Simulation summary

r2SCAN+rVV10 run on amorphous-phase AlF3, reaction Al(hfac)3* → Al vacancy + Al(hfac)3(g) at a top Al atom (originally bonded to 5 F), periodic surface cell, 1.39 nm² in area (remark: not checked against measurements; a state may be metastable; crowded by its periodic images; one site of one small amorphous model) finished: desorption energy of the etch product = 2.88 eV
r2SCAN+rVV10 run on CoCl2(10-14) with one added CoCl2 unit, reaction Co(CH3)2* → Co(CH3)2(g) at the added Co atom (originally bonded to 4 Cl), 1.49 nm² cell (remark: not checked against measurements; another spin state is close in energy) finished: desorption energy of the etch product = 1.76 eV
r2SCAN+rVV10 run on amorphous HfO2 film surface carrying 6.7 fluorine atoms per nm², reaction Hf(PMe3)* + 4 F* → Hf vacancy + HfF4(PMe3)(g) at a top Hf atom (originally bonded to 5 F and 1 O), periodic surface cell, 1.19 nm² in area (remark: not checked against measurements; a state may be metastable; one patch of a glass that a learned potential made; the surface is metastable, as it has a lower form) finished: desorption energy of the etch product = 4.70 eV
ωB97M-V//r2SCAN+rVV10 run on LaF3 (0001) surface, reaction La(en)* + 3 F* → La vacancy + LaF3(en)(g) (en = ethylenediamine) at a top La atom (originally bonded to 9 F), periodic surface cell, 1.33 nm² in area (remark: not checked against measurements) finished: desorption energy of the etch product = 6.52 eV
RPBE//r2SCAN+rVV10 run on AgCl (100) surface, reaction Ag(SMe2)* + Cl* → Ag vacancy + AgCl(SMe2)(g) at a top Ag atom (originally bonded to 4 Cl), periodic surface cell, 1.81 nm² in area (remark: not checked against measurements; the whole slab distorted, so it may not be the real surface) finished: desorption energy of the etch product = -0.09 eV
HSE06-D3(BJ)//r2SCAN+rVV10 run on fluorinated α-Al2O3(0001), with 15.3 F per nm², reaction AlI* + 2 F* → Al vacancy + AlF2I(g) at a top Al atom (originally bonded to 3 O and 3 F), 1.37 nm² cell (remark: not checked against measurements) finished: desorption energy of the etch product = 3.28 eV
RPBE//r2SCAN+rVV10 run on GaF3(01-12), fivefold site, reaction Ga(CH3)* + 2 F* → Ga vacancy + GaF2(CH3)(g) at a top Ga atom (originally bonded to 5 F), periodic surface cell, 2.01 nm² in area (remark: not checked against measurements; a state may be metastable) finished: desorption energy of the etch product = 1.10 eV
ωB97M-V//r2SCAN+rVV10 run on β-ZrF4(-111), reaction Zr(C2H5)2* + 2 F* → Zr vacancy + ZrF2(C2H5)2(g) at a top Zr atom (originally bonded to 6 F), 1.80 nm² cell (remark: not checked against measurements) finished: desorption energy of the etch product = 2.30 eV
RPBE//r2SCAN+rVV10 run on HfF4(100) + 1 HfF4 unit, reaction Hf* + 4 F* → HfF4(g) at the added Hf atom (originally bonded to 6 F), periodic surface cell, 1.52 nm² in area (remark: not checked against measurements) finished: desorption energy of the etch product = -0.12 eV
HSE06-D3(BJ)//r2SCAN+rVV10 run on HfF4(100), reaction Hf(NMe2)2* + 2 F* → Hf vacancy + HfF2(NMe2)2(g) at a top Hf atom (originally bonded to 6 F), 1.52 nm² cell (remark: not checked against measurements; a state may be metastable) finished: desorption energy of the etch product = 3.75 eV
HSE06-D3(BJ)//r2SCAN+rVV10 run on bare wz-ZnO(10-10), reaction ZnCl2(N2H4)2* + 2 H* (on O) → Zn vacancy holding 2 H + ZnCl2(N2H4)2(g) at a top Zn atom (originally bonded to 3 O), periodic surface cell, 1.34 nm² in area (remark: not checked against measurements; a state may be metastable; the last uptake includes an O atom's return to its site) finished: desorption energy of the etch product = 3.58 eV
RPBE//r2SCAN+rVV10 run on MgCl2 (10-14) surface, reaction Mg(N2H4)2* + 2 Cl* → Mg vacancy + MgCl2(N2H4)2(g) at a top Mg atom (originally bonded to 5 Cl), periodic surface cell, 1.56 nm² in area (remark: not checked against measurements) finished: desorption energy of the etch product = 1.41 eV
rev-vdW-DF2//r2SCAN+rVV10 run on bare bixbyite In2O3(111), reaction In(CF3COO)3* + 3 H* (on O) → In vacancy holding 3 H + In(CF3COO)3(g) at a top In atom (originally bonded to 5 O), 1.78 nm² cell (remark: not checked against measurements; a state may be metastable) finished: desorption energy of the etch product = 3.75 eV
ωB97M-V//r2SCAN+rVV10 run on MnCl2 (10-14) surface, reaction Mn(hfac)* + Cl* → Mn vacancy + MnCl(hfac)(g) at a top Mn atom (originally bonded to 5 Cl), periodic surface cell, 1.58 nm² in area (remark: not checked against measurements) finished: desorption energy of the etch product = 2.60 eV
HSE06-D3(BJ)//r2SCAN+rVV10 run on SnF4 (001) surface, reaction Sn(Me2amd)* + 3 F* → Sn vacancy + SnF3(Me2amd)(g) (Me2amd = N,N'-dimethylacetamidinate) at a top Sn atom (originally bonded to 6 F), periodic surface cell, 1.65 nm² in area (remark: not checked against measurements) finished: desorption energy of the etch product = 4.14 eV
HSE06-D3(BJ)//r2SCAN+rVV10 run on bare rutile TiO2(110), reaction Ti(acac)4* + 4 H* (on O) → Ti vacancy holding 4 H + Ti(acac)4(g) at a top Ti atom (originally bonded to 5 O), 1.15 nm² cell (remark: not checked against measurements; a state may be metastable; crowded by its periodic images; sensitive to the slab's thickness) finished: desorption energy of the etch product = 3.45 eV
HSE06-D3(BJ)//r2SCAN+rVV10 run on fluorinated (-111) surface of monoclinic HfO2 with 18.3 F atoms per nm², reaction Hf(NH3)2* + 4 F* → Hf vacancy + HfF4(NH3)2(g) at a top Hf atom (originally bonded to already come out onto the surface, 6.3 Å from its site, and has 6 F), restructured surface, 1.31 nm² supercell (remark: not checked against measurements; the surface has many rebuilt forms, and lower ones may exist; the surface is metastable, as it has a lower form) finished: desorption energy of the etch product = 3.70 eV
RPBE//r2SCAN+rVV10 run on NiCl2 (10-14) surface, reaction Ni(OCH3)2* → Ni vacancy + Ni(OCH3)2(g) at a top Ni atom (originally bonded to 5 Cl), periodic surface cell, 1.44 nm² in area (remark: not checked against measurements) finished: desorption energy of the etch product = 1.29 eV
ωB97M-V//r2SCAN+rVV10 run on InF3 (01-12) surface, reaction In(CO)2* + 3 F* → In vacancy + InF3(CO)2(g) at a top In atom (originally bonded to 6 F), periodic surface cell, 1.17 nm² in area (remark: not checked against measurements; a state may be metastable) finished: desorption energy of the etch product = 3.20 eV
ωB97M-V//r2SCAN+rVV10 run on YF3 (010) surface, reaction Y(NMe2)2* + F* → Y vacancy + YF(NMe2)2(g) at a top Y atom (originally bonded to 8 F), periodic surface cell, 1.66 nm² in area (remark: not checked against measurements; a state may be metastable) finished: desorption energy of the etch product = 6.63 eV
ωB97M-V//r2SCAN+rVV10 run on clean Y2O3(111) surface of the bixbyite phase, reaction Y(acac)3* + 3 H* (on O) → Y vacancy holding 3 H + Y(acac)3(g) at a top Y atom (originally bonded to 5 O), periodic surface cell, 1.94 nm² in area (remark: not checked against measurements; a state may be metastable) finished: desorption energy of the etch product = 6.09 eV
RPBE//r2SCAN+rVV10 run on amorphous-phase HfOF2, reaction Hf(hfac)2* + 2 F* → Hf vacancy + HfF2(hfac)2(g) at a top Hf atom (originally bonded to 6 F), periodic surface cell, 1.39 nm² in area (remark: not checked against measurements; a state may be metastable; crowded by its periodic images; one site of one small amorphous model) finished: desorption energy of the etch product = -0.27 eV
RPBE//r2SCAN+rVV10 run on amorphous-phase AlOF, reaction Al(CH3)* + 2 F* → Al vacancy + AlF2(CH3)(g) at a top Al atom (originally bonded to 4 F and 2 O), restructured surface, 1.39 nm² supercell (remark: not checked against measurements; one site of one small amorphous model) finished: desorption energy of the etch product = 2.39 eV
rev-vdW-DF2//r2SCAN+rVV10 run on MgF2 (110) surface, reaction Mg(py)* + 2 F* → Mg vacancy + MgF2(py)(g) (py = pyridine) at a top Mg atom (originally bonded to 5 F), periodic surface cell, 1.58 nm² in area (remark: not checked against measurements) finished: desorption energy of the etch product = 5.42 eV